Calculated properties

Q: What does r²SCAN+rVV10 give for Si0.5Ge0.5(100)-(2×1), with one H on each dimer atom, after adsorbing 6.5 O per nm² (1.23 nm² cell) (remark: a rebuilt layer, which a real surface needn't reach; from a provisional projection; one random arrangement of the alloy)?
A: The mean ICOHP of the intact back bonds to Ge, Si before the modification (surface Ge bonded to 1 O of the added atoms) is -5.27 eV and the mean ICOHP of the intact back bonds to Ge, Si after the modification (surface Ge bonded to 1 O of the added atoms) is -5.58 eV.